{"compound": "VWCN", "space_group": "Pmn21", "system": "on the lattice of NbWCN", "method": "r2SCAN", "remark": "doubtful", "electrical resistivity at 300 K [uOhm cm]": 33.6}
{"compound": "MoNi2", "space_group": "Cmcm", "method": "PBEsol", "electrical resistivity at 300 K [uOhm cm]": 15.8}
{"compound": "NbTiCN", "space_group": "P-6m2", "method": "r2SCAN", "electrical resistivity at 300 K [uOhm cm]": 49.4}
{"compound": "Ru2CuAl3", "space_group": "P3m1", "method": "PBEsol", "electrical resistivity at 300 K [uOhm cm]": 48.5}
{"compound": "VRuIr6", "space_group": "P4/mmm", "method": "PBEsol", "electrical resistivity at 300 K [uOhm cm]": 12.6}
{"compound": "SrRuSi3", "space_group": "I4mm", "method": "PBEsol", "electrical resistivity at 300 K [uOhm cm]": 28.4}
{"compound": "Ca2Sn2SbP", "space_group": "P4mm", "method": "PBEsol", "electrical resistivity at 300 K [uOhm cm]": 31.5}
{"compound": "Ti4RuCu", "space_group": "P4/mmm", "system": "on the lattice of Ti4RuAg", "method": "r2SCAN", "electrical resistivity at 300 K [uOhm cm]": 22.8}
{"compound": "Y3PdNiCuAl3", "space_group": "P-6", "method": "PBEsol", "electrical resistivity at 300 K [uOhm cm]": 40.0}
{"compound": "PdNiSi2", "space_group": "Pmc21", "method": "PBEsol", "electrical resistivity at 300 K [uOhm cm]": 13.7}
{"compound": "TaPdAl", "space_group": "I4mm", "method": "PBEsol", "electrical resistivity at 300 K [uOhm cm]": 14.7}
{"compound": "HfCoGe2Si2", "space_group": "R3m", "method": "PBEsol", "electrical resistivity at 300 K [uOhm cm]": 19.8}
{"compound": "PtAu", "space_group": "R-3m", "method": "PBEsol", "electrical resistivity at 300 K [uOhm cm]": 3.9, "measured": "Au0.5Pt0.5 (alloy): resistivity 43.5 μΩ cm (quenched single-phase solid solution, approximate maximum near 50% Au)"}
{"compound": "Ca2Pd", "space_group": "I4/mmm", "method": "r2SCAN", "electrical resistivity at 300 K [uOhm cm]": 9.1}
{"compound": "La2Cu2Sn", "space_group": "Cmmm", "method": "PBEsol", "electrical resistivity at 300 K [uOhm cm]": 71.4}
{"compound": "W5MoSi2", "space_group": "P-4m2", "system": "on the lattice of V5MoSi2", "method": "r2SCAN", "electrical resistivity at 300 K [uOhm cm]": 8.4}